Computed values

| Compound | Case | Theory | Remark | Result |
|---|---|---|---|---|
| OH-terminated amorphous SiO2 (4.1 OH nm⁻²) | etch step (*O)2SiF2 + H(g) → (*O)SiF2• + *OH (H• breaking the Si-O back bond, from the O side; once the site has reacted with 1 HF), site with one Si having initial d(Si–F) = 1.57, 1.58 Å and d(Si–O) = 1.60, 1.61 Å, breaking the 1.61 Å bond, cell area 1.45 nm² | RPBE//r²SCAN+rVV10 | not checked against measurements; one patch of a glass that a learned potential made; one site of one small amorphous model; the surface is metastable, as it has a lower form | E_ads = E(surface + reactant) − E(surface) − E(reactant) 0.05 eV; relative energy of the product (separated reactants = 0) 0.30 eV |
| H-terminated Si(111) | reaction Si2H6(g) + H* → Si2H5* + H2(g) (exchange with a surface group; the molecule's Si atom gives one of its own H atoms to the leaving group, and takes the surface's) at a surface Si atom, lateral cell size 1.15 nm² | rev-vdW-DF2//r²SCAN+rVV10 | not checked against measurements | E(pre-reaction complex) − E(surface) − E(gas-phase reactant) -0.25 eV; overall reaction energy ΔE (isolated reactants → isolated products) -0.39 eV; energy change on going from infinitely separated reactants to surface-bound products, before any desorb -0.44 eV; volatile by-product desorption energy 0.05 eV |